Computed values

Within ωB97M-V//ωB97X-D3(BJ), the gas-phase dissociative electron attachment e⁻ + Sn(OH)(Me-amd) → Sn(Me-amd)⁻ (rearranged) + OH (Me-amd: N,N'-dimethylacetamidinato) (remark: not checked against measurements; a ground state's spin is unsure) is found to have a thermochemical threshold energy at 0 K of 3.88 eV.
YNiIn (space group #189) (r2SCAN-relaxed structure) was studied in r²SCAN + Boltzmann transport with a constant mean free path (remark: this method missed its lab check; so anisotropic that a polycrystal's value can lie far from the mean), where its apparent carrier density from the size of the mean Hall coefficient at 295 K equals 2.63 ×10²² cm⁻³ and its Hall mobility at 295 K per nm of mean free path equals 1.72 cm²/(V s).
An In atom (bonded to 7 O; to 6 O without the defect; 3.96 Å from the defect) at interstitial H (charge -1; as a hydroxyl; nearest metals Zn at 2.4 Å, Ga at 2.5 Å, In at 2.7 Å, In at 2.7 Å and In at 2.7 Å) in amorphous multicomponent oxide with In, Ga and Zn cations in a mole ratio of 2:1:3 was studied in r²SCAN (remark: not checked against measurements; a learned potential made the glass; metals trap two of the electrons, and in HSE06 such forms are almost never as stable as charge +1; includes a lasting rearrangement of the glass; without the cell's charged background, about 0.2 eV higher per unit of positive charge; with the core hole its sign may differ), where its initial-state In 1s binding-energy shift (relative to its element's mean in the defect-free film) equals -0.06 eV and its initial-state In 1s binding-energy shift (relative to the same atom without the defect) equals -0.12 eV.
the reaction Ni(Me-amd)2(g) + 5 AlH3(N(CH3)3)(g) → NiAl3(s) + 2 AlH2(Me-amd)(g) + 5 N(CH3)3(g) + 11/2 H2(g) (Me-amd: N,N'-dimethylacetamidinate) was studied in rev-vdW-DF2 (remark: this method missed its lab check, putting depositions too far uphill), where its electronic reaction energy equals -3.79 eV, its reaction free energy with each gas at 1 bar (200 °C) equals -8.02 eV, its reaction free energy with each gas at 1 bar (300 °C) equals -8.83 eV and its reaction free energy with each gas at 1 bar (400 °C) equals -9.65 eV.
An O atom (neighbours Ga at 1.87 Å (which has 5 O), Ga at 1.91 Å (4 O), In at 2.19 Å (5 O), In at 2.38 Å (6 O)) in amorphous InGaZnO$_{4}$ (a-InGaZnO$_{4}$) (pristine, quenched model 3) was studied in LAK ΔSCF on r²SCAN geometries (remark: not checked against measurements; a learned potential made the glass), where its core-level O 1s binding-energy shift (relative to its element's mean in the defect-free film) equals 0.65 eV.
Within DLPNO-CCSD(T)/CBS//B3LYP-D4 plus ωB97M-V/SMD solvation, Al-O bond breaking by H2O in the water-solvated Al(OH)$_{2}$(H$_{2}$O)-OAl(OH)$_{2}$(H$_{2}$O) cluster model of Al$_{2}$O$_{3}$ (pure-water hydrolysis, 3 explicit water molecules added) (remark: this method missed its lab check; includes the metal's uptake of water; the metal may hold too few waters; forms with a further bridge, which can be much lower, were left out) is found to have a Gibbs energy of the reactant complex relative to the separated reactants (25 °C) of -7.3 kJ/mol, a Gibbs energy of the transition state relative to the separated reactants (Al-O breaks, 25 °C) of 31.1 kJ/mol and a Gibbs energy of the product complex relative to the separated reactants (25 °C) of 9.8 kJ/mol.
Within rev-vdW-DF2, the band of the rock of PH2 bonded to Si (one mode per cell) at the reacting site after the step PH3(g) → PH2* + H* (at an adatom and the nearest rest atom (bare Si and bare Si)) on clean Si(111)-2×2 with adatoms (in-plane cell area of 1.5 nm²) (remark: not checked against measurements; the product may have lower forms) is found to have an infrared intensity (per cell, field normal to the surface) of 0.0 km/mol.
A Cu substitutional on In in bixbyite In$_{2}$O$_{3}$ (space group #206) (charge +1, spin 3/2, on the In site with 6 O at a mean 2.18 Å, about C1 symmetry, nucleus: O with 1 Cu at 2.01 Å and 3 In at 2.17 to 2.23 Å, 2.01 Å from the atom with the most spin, mean of 2 alike) was studied in DD-PBE0 on HSE06 geometries (remark: the ground state is unsure), where its isotropic ¹⁷O hyperfine coupling a equals -16.7 MHz, its axial ¹⁷O hyperfine coupling b (A∥ = a + 2b) equals -10.2 MHz, its quadrupole coupling eQVzz/h of ¹⁷O equals -3.73 MHz and its net spin on the atom (in its Voronoi cell) equals 0.182 electrons.
The reaction O-[C4H12NSi]* + HfCl4 → O-HfCl3* + [C4H12NSi]Cl at a full inhibitor layer of bis(dimethylamino)dimethylsilane (bound by SiMe2(NMe2)2 + H* → SiC4H12N* + C2H7N; 1.8 per nm²), less one molecule per cell, on a-Al$_{2}$O$_{3}$ with a surface OH coverage of 7.2 per nm² (A = 1.11 nm² per cell) was studied in optB88-vdW//r²SCAN+rVV10 (remark: not checked against measurements; an unconfirmed saddle; one patch of a glass that a learned potential made; the slab has a lower form), where its transition-state energy (relative to the separated reactants) equals -0.08 eV and its activation barrier (from the adsorbed state) equals 2.42 eV.
Within rev-vdW-DF2, adsorbed Nb(CH$_{3}$)$_{3}$Cl$_{2}$ + adsorbed H → adsorbed Nb(CH$_{3}$)$_{3}$Cl + adsorbed HCl on Si-terminated NbSi$_{2}$(10-12) (remark: this method missed its lab check; a lower path, on which other bonds change too, may exist) is found to have an activation barrier from the separately adsorbed reactants of 1.85 eV.
Within r²SCAN-D4//PBE0-D3(BJ), the gas-phase reaction Al(EtCp)Cl2 → Al(CH3)Cl2 + cyclo[C(CH2)CHCHCHCH] (remark: not checked against measurements) is found to have a reaction enthalpy at 298 K of 157.4 kJ/mol.
gaseous ZrS2⁻ (doublet, anion of: zirconium disulfide) was studied in ωB97X-D3(BJ), where its zero-point energy equals 0.070 eV.